Computed values

With WC, we obtain for YCuOSe in P4/nmm (at 5 GPa) a lowest zone-center optical phonon frequency (negative if imaginary) of 84.39 cm-1.
With PBEsol+DMFT, we obtain for ZrRhAg2 in I4/mmm a largest paramagnetic-state d-shell local moment at long times of 0.000 Bohr magnetons, an instantaneous d-shell moment (maximum over sites) of 1.169 Bohr magnetons and a quasiparticle mass enhancement of 1.021.
With PET-OMat-S (machine-learned potential), we obtain for Ga4PAsSb2 in P3m1 a stiffness matrix element C44 of 27.26 GPa, a Hill-averaged Poisson ratio of 0.254, a theoretical Vickers hardness (Hv, empirical model) of 4.649 GPa, a longitudinal acoustic velocity (polycrystalline average) of 4.323 km s⁻¹, a transverse wave speed cT in a polycrystalline solid of 2.483 km s⁻¹ and an elastic Debye temperature θD of 276.7 K.
Calculations on CaMnF6 in R-3 ((0001) biaxial strain, ε∥ = +1.5%, ε⊥ = 0) with DFT (PBEsol) yield a calculated band gap of 2.4 eV.
Calculations on BaSr2S3 in P-3m1 with DFT (PBEsol) yield a calculated band gap of 2.1 eV.
Calculations on CsZnBiBr6 in P312 with SevenNet-0 (machine-learned potential) (remark: without LO-TO splitting) yield an ω_max(Γ) of 146 cm-1.
With vdW-DF-C09, we obtain for BaAgAuF6 in C2 (remark: doubtful: the gap is so narrow that the bands may be crossed or inverted) a calculated band gap of 0.1 eV.
With DFT (PBEsol), we obtain for Fe3RuGa12 in Amm2 a ΔHf of -0.3 eV/atom.
With DFT (r2SCAN), we obtain for Ti2Sn in P63/mmc (-1.5% biaxial strain in the (0001) plane) (remark: without LO-TO splitting) an ω_max(Γ) of 285 cm-1.
Calculations on Cu2AlGaSe2Te2 in C2 with r²SCAN+D4 yield a ΔHf of -0.5 eV/atom.
Calculations on Si3GeO8 in R-3 with MS2 yield a mean atomic volume of 8 Å^3/atom.
Calculations on RbLiTlSb in R3m with PET-OMat-S (machine-learned potential) (remark: without LO-TO splitting) yield an ω_max(Γ) of 303 cm-1.
With PBEsol+DMFT, we obtain for TaMoPt2 in Cmmm a largest paramagnetic-state d-shell local moment at long times of 0.161 Bohr magnetons, an instantaneous d-shell moment (maximum over sites) of 1.761 Bohr magnetons and a quasiparticle mass enhancement of 1.081.
Calculations on LiGeNO in Pmmn with DFT (r2SCAN) yield an average high-frequency dielectric constant of 4.758 and a long-wavelength index of refraction (isotropic average) of 2.181.
Calculations on In2AlP2Sb in P3m1 with PET-MAD-S 1.6 (machine-learned potential) yield an average κL at 300 K of 28.96 W m-1 K-1, a lattice contribution to the thermal conductivity normal to the c axis at 300 K of 32.45 W m-1 K-1, a c-axis lattice thermal conductivity at 300 K of 21.98 W m-1 K-1 and a directionally averaged lattice thermal conductivity at 300 K without isotope scattering of 29.23 W m-1 K-1.
With vdW-DF-C09, we obtain for Li2TlAlSe4 in I-4 (remark: without LO-TO splitting) an ω_max(Γ) of 406 cm-1.